Simulation summary

RuCo2Al3 in P4/mmm was studied in RPA@PBEsol (remark: doubtful: it includes the strain energy of another functional's geometry), where its E_f equals -0.5 eV per atom.

tetragonal Ti2Rh2CoCuAl2 in P-4m2, no. 115 was studied in GGA-PBEsol, where its softest optical mode frequency at q = 0 (negative if unstable) equals 115.1 1/cm.